Calculated properties

compound; space group; system; method; root-mean-square displacement of Y along one axis at 298 K by a learned potential [Å]
hexagonal YAg2Zn3; P6/mmm; element: Y; PET-MAD, harmonic, on a structure that the potential relaxed and DFT didn't; 0.106